Q: What does HSE06 hybrid DFT give for LaO<sub>4</sub>Ta (I4<sub>1</sub>/a) (remark: doubtful: it includes the strain energy of another functional's geometry)?
A: The formation energy from the elements is -3.39 eV/atom.

Task: estimate the r2SCAN meta-GGA result for V4Ru8GaSi3 (Pmmm).
Answer: average bond length from Si to its 8 closest atoms 2.554 angstrom

Task: estimate the HSE06 hybrid DFT result for a neutral Te vacancy (site 3 of 3) in ZrMoSeTe3 (P3m1) (24-atom cell, from the pure elements) (remark: doubtful: it includes the strain energy of another functional's geometry).
Answer: defect formation enthalpy ΔH<sub>f</sub> 1.31 eV

Q: What does DD-r2SCANH give for a neutral missing O atom (6-fold site) in BaO<sub>6</sub>Ta<sub>2</sub> (P4/mmm) (36 atoms per supercell) (remark: doubtful: the moment doesn't fit the electron count, so bands are partly filled on this k-mesh)?
A: The calculated widest gap in the density of states around E<sub>F</sub> is 2.776 eV, the calculated gap between the highest occupied and lowest unoccupied levels is 0.000 eV, the net spin magnetic moment per cell is 1 μB and the maximum local spin moment is 0.068 μB.
Measurements on undoped BaO6Ta2 (orthorhombic) find a band gap of 4.1 eV.

Q: What does HSE06 hybrid DFT give for Co substituting for Au in Au<sub>2</sub>Nb (P6/mmm) (substitution level 1/18) (remark: doubtful)?
A: The substitution energy is 1.06 eV.

Q: What does PET-MAD-S 1.6 (machine-learned potential) give for Ag substituting for In (14-fold site) in CaIn<sub>4</sub>La<sub>2</sub>Sr (R-3m) (substitution level 1/16)?
A: The substitution energy is 0.56 eV.

Q: What does r2SCAN meta-GGA give for the Co<sub>2</sub>Ga<sub>3</sub>V (110) surface (P4/mmm) (thickness t = 5.9 Å) (remark: doubtful)?
A: The net magnetization is 0.42 μ_B/atom.

Q: What does r2SCAN meta-GGA give for the ScZr<sub>7</sub> (010) surface (Immm) (thickness t = 9.8 Å)?
A: The work function is 3.43 eV.